According to DD-PBE0 on HSE06 geometries, a complex of substitutional N on the O site and a H interstitial (N(O)–H(i)) in ferroelectric orthorhombic hafnia (charge +1, spin 1/2, on the O site with 3 Hf at a mean 2.10 Å, about C1 symmetry, nucleus: H with 1 N at 1.02 Å and 1 Hf at 2.56 Å, part of the defect, 1.02 Å from the atom with the most spin) (remark: this charge is never the stable one; the electron may be partly the host's own) has an isotropic ¹H hyperfine coupling a of -30.9 MHz, an axial ¹H hyperfine coupling b (A∥ = a + 2b) of 23.1 MHz and a net spin on the atom (in its Voronoi cell) of 0.032 electrons.